Simulation summary

r²SCAN+rVV10 gives Sn3BiAs4 (Cmmm) a ρλ figure of merit along the worst transport axis of 13.2 ×10⁻¹⁶ Ω m².

r²SCAN+rVV10 predicts that Ba2AgHfS5 (Cmc21) has a ρλ figure of merit along the worst transport axis of 697 ×10⁻¹⁶ Ω m².

r²SCAN+rVV10 gives La₃Sr₃Te₈Y (No. 166) a ρλ figure of merit along the worst transport axis of 38.8 ×10⁻¹⁶ Ω m².

r2SCAN meta-GGA predicts that Ga₇RhSr₂ (No. 115) has a ρλ figure of merit along the worst transport axis of 23.5 ×10⁻¹⁶ Ω m².

r2SCAN meta-GGA gives B₄Sc (No. 127) a ρλ figure of merit along the worst transport axis of 38.0 ×10⁻¹⁶ Ω m².

r2SCAN meta-GGA predicts that Ba5RhAu (C2/c) has a ρλ figure of merit along the worst transport axis of 91.8 ×10⁻¹⁶ Ω m².

r2SCAN meta-GGA gives CdPtSr (No. 62) a ρλ figure of merit along the worst transport axis of 24.3 ×10⁻¹⁶ Ω m².

r2SCAN meta-GGA gives Nb₄Ta₃Ti₄ (No. 12) a ρλ figure of merit along the worst transport axis of 13.9 ×10⁻¹⁶ Ω m².

r2SCAN meta-GGA predicts that Au₃Rb₂ (No. 71) has a ρλ figure of merit along the worst transport axis of 77.5 ×10⁻¹⁶ Ω m².

r2SCAN meta-GGA gives Al₃La₂Pt₄Zn (No. 115) a ρλ figure of merit along the worst transport axis of 32.7 ×10⁻¹⁶ Ω m².

r2SCAN meta-GGA gives Sr2Cu3AgSb4 (P-4m2) a ρλ figure of merit along the worst transport axis of 55.9 ×10⁻¹⁶ Ω m².

r2SCAN meta-GGA predicts that Au₂MgMn (No. 123) has a ρλ figure of merit along the worst transport axis of 12.5 ×10⁻¹⁶ Ω m².

r2SCAN meta-GGA gives AgGeYb (No. 189) a ρλ figure of merit along the worst transport axis of 22.5 ×10⁻¹⁶ Ω m² and a transport spin polarization Pt of 27 %.

r2SCAN meta-GGA gives NiYZn₂ (No. 63) a ρλ figure of merit along the worst transport axis of 21.0 ×10⁻¹⁶ Ω m².

r2SCAN meta-GGA predicts that GdPPd (No. 194) has a ρλ figure of merit along the worst transport axis of 42.8 ×10⁻¹⁶ Ω m² and a transport spin polarization Pt of 44 %.

r²SCAN+rVV10 gives AsS₂Sn₆Te₃ (No. 12) a ρλ figure of merit along the worst transport axis of 30.3 ×10⁻¹⁶ Ω m².

r2SCAN meta-GGA predicts that Nb₅Ru₆Ta (No. 71) has a ρλ figure of merit along the worst transport axis of 19.4 ×10⁻¹⁶ Ω m².

r2SCAN meta-GGA gives Cu₈Hf₃ (No. 62) a ρλ figure of merit along the worst transport axis of 31.9 ×10⁻¹⁶ Ω m².

r2SCAN meta-GGA gives SrLa2Zn6 (P6/mmm) a ρλ figure of merit along the worst transport axis of 21.1 ×10⁻¹⁶ Ω m².

r2SCAN meta-GGA gives Ag4AuIn (C2/m) a ρλ figure of merit along the worst transport axis of 10.7 ×10⁻¹⁶ Ω m².

r2SCAN meta-GGA predicts that Ag₆CaLa₂ (No. 191) has a ρλ figure of merit along the worst transport axis of 16.3 ×10⁻¹⁶ Ω m².

r2SCAN meta-GGA gives Al₅Ba₃InSr₂ (No. 187) a ρλ figure of merit along the worst transport axis of 45.9 ×10⁻¹⁶ Ω m².

r2SCAN meta-GGA predicts that HfRuSi₂ (No. 71) has a ρλ figure of merit along the worst transport axis of 50.9 ×10⁻¹⁶ Ω m².

r2SCAN meta-GGA predicts that Co₅PdPt₂ (No. 139) has a ρλ figure of merit along the worst transport axis of 8.02 ×10⁻¹⁶ Ω m² and a transport spin polarization Pt of 49 %.